Calculated properties

Q: What does DFT (r2SCAN) give for orthorhombic Au3Ca2As (space group Fmmm, orthorhombic)?
A: The magnetic moment is 0.00 μB per atom.

Task: estimate the DFT (r2SCAN) result for rhombohedral HfLaN2 (space group R-3m, rhombohedral).
Answer: magnetic moment 0.00 μB per atom

Q: What does hybrid DFT (HSE06) give for NaAgGa2Al8S16 (space group I-4m2)?
A: The magnetic moment is 0.00 μB per atom.

Task: estimate the DFT (r2SCAN) result for tetragonal Pd5MgSe (space group P4/mmm, tetragonal).
Answer: magnetic moment 0.00 μB per atom

Task: estimate the DFT (r2SCAN) result for chalcopyrite BeSiAs2 (space group I-42d, tetragonal).
Answer: magnetic moment 0.00 μB per atom

Q: What does DFT (r2SCAN) give for monoclinic Mn3WB4 (space group Pm, monoclinic)?
A: The magnetic moment is 0.90 μB per atom.

Task: estimate the hybrid DFT (HSE06) result for Dy6MoO12 (space group R-3) (remark: 4f moments left out).
Answer: magnetic moment 0.00 μB per atom

Q: What does r2SCAN+U+rVV10 give for tetragonal Mn3Cs4Cl10 (space group I4/mmm, tetragonal)?
A: The magnetic moment is 0.00 μB per atom.